Simulation summary

MoS$_2$ (4 layers, AbA/BaB/AcA/CaC polytype), stacking sequence read from the bottom up, capital letters denote anions; rev-vdW-DF2 (remark: not checked against measurements); interlayer spacing between layers 1 and 2 from the bottom (nearest atomic planes) 3.041 Å; interlayer spacing between layers 2 and 3 from the bottom (nearest atomic planes) 3.017 Å; interlayer spacing between layers 3 and 4 from the bottom (nearest atomic planes) 3.040 Å
stack of MoSe2, MoSe2 and WSe2 (bottom to top) in AbA BcB AbA stacking, stacking notation starts at the bottom, capitals mark anions, common in-plane lattice imposed on the layers; LDA (remark: not checked against measurements); interlayer spacing between layers 1 and 2 from the bottom (nearest atomic planes) 3.039 Å; interlayer spacing between layers 2 and 3 from the bottom (nearest atomic planes) 3.056 Å
a 5-layer stack of WSe2 in AbA CaC AbA BcB CbC stacking, sites lettered from the bottom, anions in capitals; optB86b-vdW (remark: not checked against measurements); interlayer spacing between layers 1 and 2 from the bottom (nearest atomic planes) 3.199 Å; interlayer spacing between layers 2 and 3 from the bottom (nearest atomic planes) 3.199 Å; interlayer spacing between layers 3 and 4 from the bottom (nearest atomic planes) 3.198 Å; interlayer spacing between layers 4 and 5 from the bottom (nearest atomic planes) 3.187 Å
a stack of MoS2, WS2 and MoS2 (bottom to top) in AbA BaB AbA stacking, sites lettered from the bottom, anions in capitals, strained to a common lattice; r2SCAN+rVV10 (remark: not checked against measurements); interlayer spacing between layers 1 and 2 from the bottom (nearest atomic planes) 3.124 Å; interlayer spacing between layers 2 and 3 from the bottom (nearest atomic planes) 3.124 Å
a 3-layer stack of BN in Ab Bc Cb stacking, sites lettered from the bottom, anions in capitals; rev-vdW-DF2 (remark: not checked against measurements); interlayer spacing between layers 1 and 2 from the bottom (nearest atomic planes) 3.274 Å; interlayer spacing between layers 2 and 3 from the bottom (nearest atomic planes) 3.289 Å
a 4-layer stack of WS2 in AbA BcB CaC AcA stacking, sites lettered from the bottom, anions in capitals; rev-vdW-DF2 (remark: not checked against measurements); interlayer spacing between layers 1 and 2 from the bottom (nearest atomic planes) 3.051 Å; interlayer spacing between layers 2 and 3 from the bottom (nearest atomic planes) 3.050 Å; interlayer spacing between layers 3 and 4 from the bottom (nearest atomic planes) 3.056 Å
a stack of α-In2Se3-type Ga2Se3 (fourfold side up), α-In2Se3-type Ga2Se3 (fourfold side down) and α-In2Se3-type Ga2Se3 (fourfold side down) (bottom to top) in AcBbA BcCaB CaAbC stacking, sites lettered from the bottom, anions in capitals; LDA (remark: not checked against measurements; rough, as the gap is nearly or fully closed); interlayer spacing between layers 1 and 2 from the bottom (nearest atomic planes) 3.098 Å; interlayer spacing between layers 2 and 3 from the bottom (nearest atomic planes) 2.988 Å
4-layer stack of MoSi2N4 in AbBcBbA BcCaCcB CaAbAaC AbBcBbA stacking, stacking sequence read from the bottom up, capital letters denote anions; rev-vdW-DF2 (remark: not checked against measurements); interlayer spacing between layers 1 and 2 from the bottom (nearest atomic planes) 2.992 Å; interlayer spacing between layers 2 and 3 from the bottom (nearest atomic planes) 2.990 Å; interlayer spacing between layers 3 and 4 from the bottom (nearest atomic planes) 2.992 Å